[r2SCAN + spin-orbit coupling] BiO2 [C2/c], electrons: Seebeck coefficient at 600 K (doping 1e+18 per cm³) = -624 μV/K, Seebeck coefficient at 600 K (doping 1e+19 per cm³) = -426 μV/K, Seebeck coefficient at 600 K (doping 1e+20 per cm³) = -234 μV/K, Seebeck coefficient at 600 K (doping 1e+21 per cm³) = -74 μV/K
[HSE06 + spin-orbit coupling] InAlN2 [I-42d], electron carriers: Seebeck coefficient at 600 K (doping 1e+18 per cm³) = -391 μV/K, Seebeck coefficient at 600 K (doping 1e+19 per cm³) = -203 μV/K, Seebeck coefficient at 600 K (doping 1e+20 per cm³) = -66 μV/K
[r2SCAN + spin-orbit coupling] In2TeSe2 [C2/m], positive charge carriers (holes) (remark: The undoped crystal's own electrons and holes change the coefficient by 10 μV/K or more up to 10¹⁸ per cm³ at 600 K and up to 10¹⁹ at 900 K, and the second set's often at heavier doping and lower temperature too. Those values, of which some even have their sign reversed, hang on the gap, and on giving electrons and holes the same relaxation time. r2SCAN usually makes a gap too narrow. HSE06 gives these bands a gap of 0.91 eV): Seebeck coefficient at 600 K (doping 1e+18 per cm³) = 559 μV/K, Seebeck coefficient at 600 K (doping 1e+19 per cm³) = 388 μV/K, Seebeck coefficient at 600 K (doping 1e+20 per cm³) = 190 μV/K, Seebeck coefficient at 600 K (doping 1e+21 per cm³) = 23 μV/K
[HSE06 + spin-orbit coupling] TaPtAl [F-43m], electron carriers: Seebeck coefficient at 600 K (doping 1e+18 per cm³) = -520 μV/K, Seebeck coefficient at 600 K (doping 1e+19 per cm³) = -324 μV/K, Seebeck coefficient at 600 K (doping 1e+20 per cm³) = -147 μV/K, Seebeck coefficient at 600 K (doping 1e+21 per cm³) = -49 μV/K
[r2SCAN + spin-orbit coupling] BaAgBiSe3 [P21/m], electrons (remark: The undoped crystal's own electrons and holes change the coefficient by 10 μV/K or more up to 10¹⁸ per cm³ at 600 K and up to 10¹⁹ at 900 K, and the second set's often at heavier doping and lower temperature too. Those values hang on the gap, and on giving electrons and holes the same relaxation time. r2SCAN usually makes a gap too narrow. HSE06 gives these bands a gap of 1.00 eV): Seebeck coefficient at 600 K (doping 1e+18 per cm³) = -498 μV/K, Seebeck coefficient at 600 K (doping 1e+19 per cm³) = -325 μV/K, Seebeck coefficient at 600 K (doping 1e+20 per cm³) = -136 μV/K, Seebeck coefficient at 600 K (doping 1e+21 per cm³) = -18 μV/K
[HSE06 + spin-orbit coupling] CuMgVO4 [Cmcm], electron carriers (remark: The electrons are so heavy that they may hop rather than move in bands, which the calculation assumes): Seebeck coefficient at 600 K (doping 1e+18 per cm³) = -811 μV/K, Seebeck coefficient at 600 K (doping 1e+19 per cm³) = -612 μV/K, Seebeck coefficient at 600 K (doping 1e+20 per cm³) = -414 μV/K, Seebeck coefficient at 600 K (doping 1e+21 per cm³) = -219 μV/K
[HSE06 + spin-orbit coupling] SbS2 [C2/m], holes: Seebeck coefficient at 600 K (doping 1e+18 per cm³) = 712 μV/K, Seebeck coefficient at 600 K (doping 1e+19 per cm³) = 514 μV/K, Seebeck coefficient at 600 K (doping 1e+20 per cm³) = 322 μV/K, Seebeck coefficient at 600 K (doping 1e+21 per cm³) = 150 μV/K
[r2SCAN + spin-orbit coupling] Sr2P4O12·6H2O [P-1], positive charge carriers (holes) (remark: The holes are so heavy that they may hop rather than move in bands, which the calculation assumes): Seebeck coefficient at 600 K (doping 1e+18 per cm³) = 780 μV/K, Seebeck coefficient at 600 K (doping 1e+19 per cm³) = 582 μV/K, Seebeck coefficient at 600 K (doping 1e+20 per cm³) = 384 μV/K, Seebeck coefficient at 600 K (doping 1e+21 per cm³) = 188 μV/K
[r2SCAN + spin-orbit coupling] cryolite-type sodium hexafluorogallate, electron carriers: Seebeck coefficient at 600 K (doping 1e+18 per cm³) = -511 μV/K, Seebeck coefficient at 600 K (doping 1e+19 per cm³) = -315 μV/K, Seebeck coefficient at 600 K (doping 1e+20 per cm³) = -137 μV/K
[HSE06 + spin-orbit coupling] CsGa7 [R-3m], electron carriers: Seebeck coefficient at 600 K (doping 1e+18 per cm³) = -44 μV/K, Seebeck coefficient at 600 K (doping 1e+19 per cm³) = -44 μV/K, Seebeck coefficient at 600 K (doping 1e+20 per cm³) = -43 μV/K, Seebeck coefficient at 600 K (doping 1e+21 per cm³) = -26 μV/K
[HSE06 + spin-orbit coupling] BaMgSe2 [Cmcm], electrons: Seebeck coefficient at 600 K (doping 1e+18 per cm³) = -484 μV/K, Seebeck coefficient at 600 K (doping 1e+19 per cm³) = -289 μV/K, Seebeck coefficient at 600 K (doping 1e+20 per cm³) = -118 μV/K
[r2SCAN + spin-orbit coupling] SrPdF6 [R-3], holes (remark: The holes are so heavy that they may hop rather than move in bands, which the calculation assumes): Seebeck coefficient at 600 K (doping 1e+18 per cm³) = 856 μV/K, Seebeck coefficient at 600 K (doping 1e+19 per cm³) = 658 μV/K, Seebeck coefficient at 600 K (doping 1e+20 per cm³) = 459 μV/K, Seebeck coefficient at 600 K (doping 1e+21 per cm³) = 260 μV/K
[HSE06 + spin-orbit coupling] YCuW2O8 [P-1], electron carriers: Seebeck coefficient at 600 K (doping 1e+18 per cm³) = -703 μV/K, Seebeck coefficient at 600 K (doping 1e+19 per cm³) = -504 μV/K, Seebeck coefficient at 600 K (doping 1e+20 per cm³) = -308 μV/K, Seebeck coefficient at 600 K (doping 1e+21 per cm³) = -125 μV/K
[HSE06 + spin-orbit coupling] cubic titanium pyrophosphate [Pa-3], positive charge carriers (holes) (remark: The holes are so heavy that they may hop rather than move in bands, which the calculation assumes): Seebeck coefficient at 600 K (doping 1e+18 per cm³) = 834 μV/K, Seebeck coefficient at 600 K (doping 1e+19 per cm³) = 636 μV/K, Seebeck coefficient at 600 K (doping 1e+20 per cm³) = 438 μV/K, Seebeck coefficient at 600 K (doping 1e+21 per cm³) = 238 μV/K
[r2SCAN + spin-orbit coupling] Li3AuS2 [Ibam], positive charge carriers (holes): Seebeck coefficient at 600 K (doping 1e+18 per cm³) = 598 μV/K, Seebeck coefficient at 600 K (doping 1e+19 per cm³) = 402 μV/K, Seebeck coefficient at 600 K (doping 1e+20 per cm³) = 223 μV/K, Seebeck coefficient at 600 K (doping 1e+21 per cm³) = 81 μV/K
[HSE06 + spin-orbit coupling] CaSn2O5 [Cmcm], electron carriers: Seebeck coefficient at 600 K (doping 1e+18 per cm³) = -430 μV/K, Seebeck coefficient at 600 K (doping 1e+19 per cm³) = -238 μV/K, Seebeck coefficient at 600 K (doping 1e+20 per cm³) = -84 μV/K
[HSE06 + spin-orbit coupling] CaPd(BO3)2 [R-3], electron carriers: Seebeck coefficient at 600 K (doping 1e+18 per cm³) = -815 μV/K, Seebeck coefficient at 600 K (doping 1e+19 per cm³) = -617 μV/K, Seebeck coefficient at 600 K (doping 1e+20 per cm³) = -418 μV/K, Seebeck coefficient at 600 K (doping 1e+21 per cm³) = -221 μV/K
[r2SCAN + spin-orbit coupling] AgBSe2 [C2/c], holes: Seebeck coefficient at 600 K (doping 1e+18 per cm³) = 625 μV/K, Seebeck coefficient at 600 K (doping 1e+19 per cm³) = 427 μV/K, Seebeck coefficient at 600 K (doping 1e+20 per cm³) = 235 μV/K, Seebeck coefficient at 600 K (doping 1e+21 per cm³) = 69 μV/K
[r2SCAN + spin-orbit coupling] NaZr2(PO4)3 (sodium zirconium phosphate) [R-3c], electron carriers (remark: The electrons are so heavy that they may hop rather than move in bands, which the calculation assumes): Seebeck coefficient at 600 K (doping 1e+18 per cm³) = -771 μV/K, Seebeck coefficient at 600 K (doping 1e+19 per cm³) = -573 μV/K, Seebeck coefficient at 600 K (doping 1e+20 per cm³) = -374 μV/K, Seebeck coefficient at 600 K (doping 1e+21 per cm³) = -176 μV/K
[HSE06 + spin-orbit coupling] clinoenstatite (MgSiO3) [P21/c], electrons: Seebeck coefficient at 600 K (doping 1e+18 per cm³) = -476 μV/K, Seebeck coefficient at 600 K (doping 1e+19 per cm³) = -281 μV/K, Seebeck coefficient at 600 K (doping 1e+20 per cm³) = -111 μV/K
[HSE06 + spin-orbit coupling] Mg2Ge2As3P [C2], holes: Seebeck coefficient at 600 K (doping 1e+18 per cm³) = 550 μV/K, Seebeck coefficient at 600 K (doping 1e+19 per cm³) = 359 μV/K, Seebeck coefficient at 600 K (doping 1e+20 per cm³) = 202 μV/K, Seebeck coefficient at 600 K (doping 1e+21 per cm³) = 89 μV/K
[r2SCAN + spin-orbit coupling] SnNb3S6 [P6322], holes (remark: The undoped crystal's own electrons and holes change the coefficient by 10 μV/K or more up to 10²¹ per cm³ at 300 K, up to 10²¹ at 600 K and up to 10²¹ at 900 K, and the second set's often at heavier doping and lower temperature too. Those values hang on the overlap, and on giving electrons and holes the same relaxation time. r2SCAN can close a real gap. HSE06 gives these bands no gap): Seebeck coefficient at 600 K (doping 1e+18 per cm³) = 28 μV/K, Seebeck coefficient at 600 K (doping 1e+19 per cm³) = 28 μV/K, Seebeck coefficient at 600 K (doping 1e+20 per cm³) = 27 μV/K, Seebeck coefficient at 600 K (doping 1e+21 per cm³) = 21 μV/K
[r2SCAN + spin-orbit coupling] B2 rhodium aluminide, positive charge carriers (holes) (remark: The undoped crystal's own electrons and holes change the coefficient by 10 μV/K or more up to 10²¹ per cm³ at 300 K, up to 10²¹ at 600 K and up to 10²¹ at 900 K, and the second set's often at heavier doping and lower temperature too. Those values, of which some even have their sign reversed, hang on the overlap, and on giving electrons and holes the same relaxation time. HSE06 gives these bands no gap): Seebeck coefficient at 600 K (doping 1e+18 per cm³) = -8 μV/K, Seebeck coefficient at 600 K (doping 1e+19 per cm³) = -8 μV/K, Seebeck coefficient at 600 K (doping 1e+20 per cm³) = -8 μV/K, Seebeck coefficient at 600 K (doping 1e+21 per cm³) = -6 μV/K
[HSE06 + spin-orbit coupling] IrSbP [P2_1/c], positive charge carriers (holes): Seebeck coefficient at 600 K (doping 1e+18 per cm³) = 621 μV/K, Seebeck coefficient at 600 K (doping 1e+19 per cm³) = 424 μV/K, Seebeck coefficient at 600 K (doping 1e+20 per cm³) = 237 μV/K, Seebeck coefficient at 600 K (doping 1e+21 per cm³) = 89 μV/K